Simulation summary

- Ir3In (space group Pm-3m): GGA-PBEsol electronic density of states near the Fermi level (within about 0.2 eV) 1.022 states/eV per atom, VRH shear modulus G 96.04 GPa, VRH Young's modulus 258.4 GPa, second-order elastic constant C11 351.2 GPa, second-order elastic constant C12 242.6 GPa, second-order elastic constant C44 140.6 GPa
- Ta5Cr (space group P-3m1): HSE electronic density of states near the Fermi level (within about 0.2 eV) 0.787 states/eV per atom
- Ni3Ge (space group P6_3/mmc): r2SCAN+rVV10 electronic density of states near the Fermi level (within about 0.2 eV) 0.658 states/eV per atom
- Sc2Si (space group P-62m), on the lattice of Ti2Si: optB86b-vdW electronic density of states near the Fermi level (within about 0.2 eV) 1.123 states/eV per atom
- ZrPt2SSe5 (space group P3m1), +2.25% uniaxial strain parallel to [0001]: DFT-LDA electronic density of states near the Fermi level (within about 0.2 eV) 0.124 states/eV per atom
- LaCuNiP2 (space group I-4m2): DFT-LDA electronic density of states near the Fermi level (within about 0.2 eV) 0.463 states/eV per atom
- B2 TiRu (space group Pm-3m): HSE electronic density of states near the Fermi level (within about 0.2 eV) 0.163 states/eV per atom, avg. Fermi velocity v_F 8.291 10⁵ m/s
- Mg2Sc2Ir4B (space group I4/mmm): HSE electronic density of states near the Fermi level (within about 0.2 eV) 0.164 states/eV per atom